Calculated properties

crystal	symmetry	theory	formation energy [eV/atom]
Bi$_2$NiS$_5$	P-1	r²SCAN+rVV10	-0.4
BaZnSb$_2$O$_5$	C2/c	r2SCAN meta-GGA	-1.9
Ba$_2$Sr$_2$BiSbTe	P2$_1$2$_1$2$_1$	r²SCAN+rVV10	-1.5
Zn$_3$SnGe$_2$Sb$_2$Te$_2$	I-4m2	r²SCAN+rVV10	-0.2